DFT results

rhombohedral AgCd2Ga (R3m) / PET-MAD-S 1.6 (machine-learned potential) / heat of formation: 0.03 eV atom⁻¹